Computed values

| Formula | Space group | Case | Method | Remark | Result |
|---|---|---|---|---|---|
| trimethyl(pyrrolidino)silane adsorbed on Si0.5Ge0.5(100)-(2×1), with one H on each dimer atom | - | coverage 0.82 per nm², intact | ωB97M-V//r2SCAN+rVV10 | not checked against measurements; one random arrangement of the alloy | adsorption energy (negative if bound) -0.62 eV |
| ZnInGaO4 | R3m, No. 160 | substitutional S on the O site, 1×10^20 uncharged defects per cm³ at oxygen positions with 1 Ga and 3 Zn in the first shell, ordered lattice | HSE06 (partly with r2SCAN force constants) + T-matrix and Boltzmann transport | the same calculation in r2SCAN missed its lab check; the real, disordered material conducts heat much less well | lattice thermal conductivity at 300 K (perpendicular to c) 24.0 W/(m K); lattice thermal conductivity at 300 K (along c) 18.1 W/(m K) |
| SiBr3/t-WSi2(112) (Si-terminated) | - | - | rev-vdW-DF2 | this method missed its lab check | formation energy (against HBr(g), SiH4(g) and H2(g)) -3.61 eV |
| formation of [Fe(C6H4N3)(H2O)5]⁺ from [Fe(H2O)6]²⁺ and C6H4N3⁻ with release of H2O in aqueous solution | - | ligand, in any protonation state: benzotriazole | r2SCAN-D4/SMD//B3LYP-D4 with 12 explicit outer waters | the same calculation in ωB97M-V/SMD missed its lab check; the method's mean absolute error on like measurements is 1.9 log units | log10 of the binding constant at 25 °C 5.0 |
| substrate-free Hf0.5Zr0.5O2 film 5 cation layers thick, cut parallel to the (111) plane of the monoclinic P21/c crystal | - | alternating Hf/Zr layers, coverage of 1 HF per 49 Å² surface cell on each side | one-shot HSE06 on r2SCAN+rVV10 orbitals and geometries | not checked against measurements | surface energy (mean of both faces, relative to the crystal and free HF at 0 K) 0.6 J/m²; energy relative to the bulk monoclinic (P21/c) phase and free HF at 0 K 188.9 meV per cation; energy change from the bare film (per HF taken up, negative if favorable) -2.067 eV |
| amorphous In-Ga-Zn oxide (In:Ga:Zn = 3:1:2) | - | In atom (bonded to 5 O and 1 H; to 6 O without the defect; 2.10 Å from the defect) at an O vacancy holding one H (charge +1; as H on metal; the missing O was bonded to 2 In, 1 Ga and 1 Zn; nearest metals Zn at 1.8 Å, In at 2.0 Å, In at 2.1 Å, Ga at 2.8 Å and Ga at 3.5 Å) | r2SCAN meta-GGA | such values missed their lab check, which had only other elements; a learned potential made the glass | quadrupole coupling C_Q of ¹¹⁵In -200 MHz; field-gradient asymmetry η 0.57 |
| Al(Me-amd)Cl2 on the Al/Rh-terminated RhAl(110) surface | - | Me-amd: N,N'-dimethylacetamidinate | RPBE//rev-vdW-DF2 | the same calculation in rev-vdW-DF2 missed its lab check | adsorption energy (negative if bound) 0.09 eV; formation energy (against Al(s), CH4(g), NH3(g), HCl(g) and H2(g)) 2.09 eV |
| reaction Ni(iPr-dad)2* → Ni(CH3CH(CH3)NCHCHNC(CH3)CH3)(iPr-dad)* + H* on Al/Ni-terminated NiAl(110) | - | iPr-dad: 1,4-diisopropyl-1,4-diazabutadiene | RPBE//rev-vdW-DF2 | the reactant is unbound in this method, so this means little | activation barrier from the adsorbed reactant 0.99 eV |
| an isolated pair of neutral H and He atoms | - | lowest electronic state found, relative to the separate atoms | scalar-relativistic ωB97M-V | not checked against measurements | interaction energy (0.07 Å apart) 308.4 eV; interaction energy (0.1 Å apart) 187.8 eV; interaction energy (0.15 Å apart) 100.1 eV; interaction energy (0.2 Å apart) 60.26 eV; interaction energy (0.25 Å apart) 39.04 eV; interaction energy (0.35 Å apart) 19.20 eV |
| conversion of adsorbed Mo(CH2CHCH2) and adsorbed oxygen into adsorbed Mo(CH2CHCH) and adsorbed OH on Mo(110) | - | - | optB88-vdW//rev-vdW-DF2 | the same calculation in rev-vdW-DF2 missed its lab check | activation barrier from the separately adsorbed reactants 1.29 eV |
| Si(NH2)2F-NHSiH3 + HF reaction in water (Si–N bond breaking, silicon nitride cluster model) | - | 2 extra explicit H2O, [etchant] = 1 M, associative pathway | ωB97M-V/C-PCM//B3LYP-D4 | this method missed its lab check; the change with temperature is unreliable; probably overstates the barrier, as another protonated group would leave first; ωB97M-V's Si-N barriers are far below those from measured etch rates | log10 of the Eyring rate per bond in s⁻¹ (80 °C, 1 mol/L of etchant) 3.8 |
| amorphous oxide of In and Zn in the atomic ratio 5:1 | - | In atom (neighbours O at 2.06, 2.12, 2.12, 2.26, 2.36 and 2.58 Å; nearest metal Zn at 2.92 Å), quenched, defect-free, sample ID 1 | HSE06 ΔSCF on r2SCAN geometries | not checked against measurements; a learned potential made the glass | core-level In 3d binding-energy shift (relative to its element's mean in the defect-free film) 0.32 eV |